Computed values

r²SCAN predicts that a freestanding 1.95-nm-thick (001)-oriented thin film of tetragonal MoSi₂ in I4/mmm, No. 139 (15 atomic layers, Si termination top and bottom, bulk-truncated d12(Si–Mo) = 1.29 Å) has a N(EF) of 0.113 states/(eV atom).
r²SCAN predicts that S in place of Ni at the NiAl(110) / 3C-SiC(111) (Si-terminated) coincidence interface (preferred site, area per solute 1.16 nm², surface cell ratio 10:14, relative rotation 10.9°, residual SiC strain 1.4% / -0.6%) (remark: an idealized interface, with no sites tried inside the SiC) has a solute-to-nearest-Si distance for the S solute of 2.15 Å, a solute-to-nearest-Al distance for the S solute of 2.24 Å, a solute-to-nearest-Ni distance for the S solute of 2.26 Å, a solute-to-nearest-C distance for the S solute of 2.95 Å, a net atomic charge of the S solute (Bader) of -1.65 e and a m_Hirshfeld of the S solute of 0.00 Bohr magnetons.
PBEsol ΔSCF on HSE06 geometries gives an N atom (bonded to 1 N at 1.55 Å and 3 Si at 1.80 to 1.91 Å; 1.5 Å from the defect's centre; 6.3 Å into the amorphous Si3N4 from the interface) at an N dangling bond (backed by two Si) (charge +1; 5.3 Å into the amorphous Si3N4 from the interface) in a stack of Si₃N₄ with an overlayer of SiO₂ (model 2) (remark: atoms' shifts narrowly missed their lab check; one small model of the interface) a nitrogen 1s binding energy minus its average over the interior of the amorphous Si₃N₄ lacking the defect of 2.90 eV, a nitrogen 1s chemical shift excluding final-state screening, referred to the average photoemission line inside the amorphous Si₃N₄ film without the defect of 3.23 eV and a ΔBE(N 1s), final-state component, w.r.t. avg. BE inside defect-free a-Si₃N₄ of -0.33 eV.
r²SCAN+rVV10 predicts that the (100) boundary between ferroelectric domains with polarizations 180° apart in tetragonal BaTiO₃ (εxx = εyy = -2.5%, polar axis along z) (remark: this method missed its lab check) has a δDW (2ξ of tanh profile) of 2.2 Å.
r²SCAN+rVV10 gives the band of the Si-O stretch of OH bonded to Si (mixed with the motion of the slab's own bonds; the higher in wavenumber of 2 such; one mode per cell) at the reacting site after the step O-H* + HfCp(NMe2)3 → O-Hf(C5H5)(NMe2)2* + HNMe2 on α-cristobalite SiO₂(101) surface with 4.9 single silanol groups per nm² (A_cell = 1.6 nm²) (remark: such values missed their lab check in r2SCAN+rVV10; the product may have lower forms) a harmonic normal-mode frequency of 976 1/cm and a harmonic wavenumber with deuterium substituted for hydrogen of 966 1/cm.
PBEsol on rescaled r²SCAN geometries (VASP) predicts that Se on P's site at the intrinsic stacking fault on (111) in GaP in F-43m (charge +1) (remark: not checked against measurements; uncertain by about 0.005 eV from the potential step across the fault) has a dopant segregation energy at the site closest to the fault plane, taken from the side of the polar fault with the lower dopant energy, negative values meaning segregation is favored of -0.021 eV.
PBE0-D3(BJ) predicts that gaseous AlMe3(C2H4) has a dipole moment of 2.22 D, an E_HOMO of -7.18 eV, a theoretical ε_LUMO − ε_HOMO of 6.14 eV, a zero-point vibrational energy (ZPVE) of 419.4 kJ mol⁻¹, a standard molar entropy S°_m(298 K) of 434 J/(mol K) and a harmonic vibrational frequency of the most intense IR band of 743 1/cm.
r²SCAN+rVV10 predicts that one Pt atom on free-standing single-layer trigonal-prismatic (1H) MoS₂ with one top-face S vacancy, at 2% biaxial tensile strain (remark: not checked against measurements) has a penetration barrier from above, relative to the landing site of 4.58 eV and a ΔE‡ for upward passage through the sheet, relative to the landing site on the lower face of 1.78 eV.
rev-vdW-DF2//r²SCAN+rVV10 gives the reaction Si-H* + Si3H8 → Si-SiH(SiH3)2* + H2 on H-passivated Si(100)-2×1 with each dimer atom bonded to one H (slab cell with a surface area of 1.18 nm²) (remark: r2SCAN+rVV10 missed its lab check on barriers) an Ea from the adsorbed state of 2.14 eV and an apparent activation energy relative to the separated reactants of 1.69 eV.
ωB97M-V//ωB97X-D3(BJ) predicts that the gas-phase dissociation AsCl2Br⁻ → AsCl2 + Br⁻ (remark: not checked against measurements) has a ΔE of dissociation at 0 K of 1.14 eV.
PBE0-D3(BJ)/SMD//B3LYP-D4 with no outer waters gives the aqueous conversion of [Ru(C6H5O7)(H2O)3] (octahedral, doublet, ligand bound by 1 alcohol O and 2 carboxyl O, protonated at carboxyl O) to [Ru(C6H6O7)(OH)(H2O)3] (octahedral, doublet, ligand bound by 1 alcohol O and 1 carboxyl O, protonated at carboxyl O ×2) (balanced by liquid water; ligand, in any protonation state: citrate) (remark: not checked against measurements) a standard Gibbs free energy change at 25 °C of 25.9 kJ mol⁻¹.
ωB97M-V//ωB97X-D3(BJ) predicts that the Ga–H bond in gas-phase GaH (remark: not checked against measurements) has a BDE(0 K) of 2.79 eV.